## Mo4Ni2C (Fd-3m)
DFT (r2SCAN) results
Mo 4d orbital occupancy per atom: 5.2
barycentre of the filled part of the Mo 4d band referenced to the Fermi energy: -3.12 eV
Ni 3d orbital occupancy per atom: 8.7
barycentre of the filled part of the Ni 3d band referenced to the Fermi energy: -2.56 eV
C 2p orbital occupancy per atom: 3.2
barycentre of the filled part of the C 2p band referenced to the Fermi energy: -5.20 eV

## KAgCO3 (Ibca, no. 73)
DFT (r2SCAN) results
K 3p orbital occupancy per atom: 6.0
band center ε_3p − E_VBM of occupied K states: -12.17 eV
Ag 4d orbital occupancy per atom: 9.8
band center ε_4d − E_VBM of occupied Ag states: -3.07 eV
C 2p orbital occupancy per atom: 1.4
band center ε_2p − E_VBM of occupied C states: -6.52 eV

## Y2Pd2Zn3 (C2/m)
DFT (r2SCAN) results
Y 4d orbital occupancy per atom: 2.3
barycentre of the filled part of the Y 4d band referenced to the Fermi energy: -2.34 eV
Pd 4d orbital occupancy per atom: 9.4
barycentre of the filled part of the Pd 4d band referenced to the Fermi energy: -3.57 eV
Zn 3d orbital occupancy per atom: 10
barycentre of the filled part of the Zn 3d band referenced to the Fermi energy: -7.41 eV

## ZrCoGe2 (P4/nmm, no. 129)
DFT (r2SCAN) results
Zr 4d orbital occupancy per atom: 3.1
barycentre of the filled part of the Zr 4d band referenced to the Fermi energy: -2.48 eV
Co 3d orbital occupancy per atom: 7.9
barycentre of the filled part of the Co 3d band referenced to the Fermi energy: -2.15 eV
Ge 4s orbital occupancy per atom: 1.4
barycentre of the filled part of the Ge 4s band referenced to the Fermi energy: -8.91 eV

## monazite PrPO4
DFT (r2SCAN) results
Pr 5d orbital occupancy per atom: 1.1
band center ε_5d − E_VBM of occupied Pr states: -3.18 eV
P 3p orbital occupancy per atom: 1.0
band center ε_3p − E_VBM of occupied P states: -4.87 eV
O 2p orbital occupancy per atom: 5.0
band center ε_2p − E_VBM of occupied O states: -2.51 eV

## Ag2MnAuCl8 (P-1, no. 2)
r2SCAN+U results
Ag 4d orbital occupancy per atom: 9.8
band center ε_4d − E_VBM of occupied Ag states: -2.09 eV
Mn 3d orbital occupancy per atom: 5.1
band center ε_3d − E_VBM of occupied Mn states: -4.00 eV
Au 5d orbital occupancy per atom: 9.1
band center ε_5d − E_VBM of occupied Au states: -4.23 eV

## Sc2Ru3Sn (Cmmm)
DFT (r2SCAN) results
Sc 3d orbital occupancy per atom: 1.8
barycentre of the filled part of the Sc 3d band referenced to the Fermi energy: -1.89 eV
Ru 4d orbital occupancy per atom: 7.6
barycentre of the filled part of the Ru 4d band referenced to the Fermi energy: -1.74 eV
Sn 5s orbital occupancy per atom: 1.2
barycentre of the filled part of the Sn 5s band referenced to the Fermi energy: -8.30 eV

## Cs2Pd2USe4 (C2/m)
r2SCAN+rVV10 results
Cs 5p orbital occupancy per atom: 6.0
barycentre of the filled part of the Cs 5p band referenced to the Fermi energy: -9.24 eV
Pd 4d orbital occupancy per atom: 9.2
barycentre of the filled part of the Pd 4d band referenced to the Fermi energy: -2.45 eV
U 6d orbital occupancy per atom: 2.5
U 5f orbital occupancy per atom: 2.9

## BaAu6Ge4 (P1)
DFT (r2SCAN) results
Ge 4p orbital occupancy per atom: 2.9
barycentre of the filled part of the Ge 4p band referenced to the Fermi energy: -3.51 eV

## Ag4BiP10 (R3m)
DFT (r2SCAN) results
Ag 4d orbital occupancy per atom: 9.8
barycentre of the filled part of the Ag 4d band referenced to the Fermi energy: -5.05 eV
Bi 6s orbital occupancy per atom: 1.9
barycentre of the filled part of the Bi 6s band referenced to the Fermi energy: -11.52 eV
Bi 6p orbital occupancy per atom: 2.9
barycentre of the filled part of the Bi 6p band referenced to the Fermi energy: -3.90 eV

## TiV2S6 (C2/m)
r2SCAN+rVV10 results
Ti 3d orbital occupancy per atom: 2.7
V 3d orbital occupancy per atom: 3.7
barycentre of the filled part of the V 3d band referenced to the Fermi energy: -2.77 eV
S 3p orbital occupancy per atom: 4.5
barycentre of the filled part of the S 3p band referenced to the Fermi energy: -3.16 eV

## Mg2Ag3Zn2 (C2/m, no. 12)
DFT (r2SCAN) results
Ag 4d orbital occupancy per atom: 9.9
barycentre of the filled part of the Ag 4d band referenced to the Fermi energy: -5.42 eV
Zn 3d orbital occupancy per atom: 10
barycentre of the filled part of the Zn 3d band referenced to the Fermi energy: -7.79 eV